Computed values

When Mn2CoBi3S6 in C2/m is calculated with HSE06 (remark: doubtful), the excess enthalpy over a mechanical mixture of R3̄m MnBiS₂ and R3̄m CoBiS₂ is 15.90 meV atom⁻¹.

We ran PBEsol on monoclinic MnCo₂Bi₃S₆ (manganese cobalt bismuth sulfide) in C2/m, monoclinic and found that its excess enthalpy over a mechanical mixture of R3̄m MnBiS₂ and R3̄m CoBiS₂ is 21.25 meV atom⁻¹, its Poisson's ratio (Voigt–Reuss–Hill average) is 0.410, its longitudinal acoustic velocity (polycrystalline average) is 3.993 km/s, its S-wave velocity of the polycrystalline material is 1.558 km/s and its θD from elastic constants is 195.2 K.